[r2SCAN+rVV10] clean CoSi2(111) surface with Si–Co–Si trilayer termination, surface Si atom (bonded to 3 Co and 2 Si, and to C of the adsorbate; level with the adsorbate-free surface's top heavy atom; one of 2 alike) beside intact adsorbed thiophene, coverage 0.91 per nm²: shortest Si-Co bond distance = 2.26 angstrom, maximum Si–Co bond length = 2.36 angstrom, shortest Si–Si bond length = 2.55 angstrom, longest Si–Si bond = 2.56 angstrom, silicon–carbon bond distance to the adsorbate = 1.97 angstrom